Simulation summary

La3ThSi8 in P6/mmm, spin-orbit: if heavy by Eliashberg theory (on r2SCAN's linear response, with PBEsol's spin-orbit correction) => intrinsic coherence length ξ0 (r²SCAN, SOC-corrected where applicable) 43 nm, superconducting gap variation across the Fermi surface (r2SCAN, SOC-corrected where applicable) 27 %, λep⟨(ħω)²⟩ in r²SCAN, including any correction for spin–orbit coupling 575 meV²
rhombohedral BiSbAs2 in R3m by r2SCAN+rVV10 => magnetic moment 0.00 μ_B/atom
orthorhombic KMgP7 in P2_12_12_1 by r2SCAN => calculated minimum vertical gap between the valence and conduction bands 2.55 eV
monoclinic yttrium tungstate in C2/c by r2SCAN => optical dielectric constant calculated with r2SCAN 3.87
monoclinic SrSeF in C2/m by r2SCAN+U => E_f -2.82 eV atom⁻¹
tetragonal lanthanum oxytelluride in I4/mmm by Meep, on r2SCAN+rVV10 with the gap of HSE06 => efficiency η of a metalens zone (λ = 532 nm) 68 %
rhombohedral NaOsF6 in R-3 by the spin-polarised Bethe-Salpeter equation (on G0W0's levels from HSE06) => lowest ligand-field (d→d) transition energy in the Bethe-Salpeter approach 4.20 eV
As2Se5 in Cc by HSE06 => calculated minimum vertical gap between the valence and conduction bands 1.50 eV
NbWS4 in P-6m2 by vdW-DF3-opt2 => volumetric mass density 6.06 g/cm^3, energy above the convex hull of competing phases 21 meV atom⁻¹, electronic density of states at the Fermi level N(EF) 0.44 per eV per atom
trigonal Ag6NiGe2O6 in P-31m by r2SCAN => smallest principal plasma frequency ħω_p 0.72 eV, intermediate-to-maximum principal plasma frequency ratio 1, α_sol (flat surface) 47 %, light transmittance τv of a layer of thickness 10 nm under daylight illumination 90 %, localised surface plasmon Q factor (−ε1/ε2) for 633 nm light 0.00, reflectance (633 nm) 59 %
cubic RhPdAl2 in Fm-3m by PBEsol => E_f -0.94 eV atom⁻¹
triclinic La4Ag3AuTe8 in P1, temperature: 300 by Boltzmann equation in the hybrid HSE06 => average lattice thermal conductivity at room temperature from the Boltzmann transport equation (HSE06) 0.41 W/m-K, lowest principal lattice thermal conductivity (LTC) at room temperature from an HSE06 phonon BTE calculation 0.33 W/m-K, HSE06 Boltzmann-transport lattice thermal conductivity anisotropy (highest/lowest direction) at room temperature 1.48, mode-averaged phonon linewidth normalized by frequency at room temperature with the HSE06 hybrid functional 7.6 %, relative coherence contribution to the lattice thermal conductivity at room temperature (HSE06) 50 %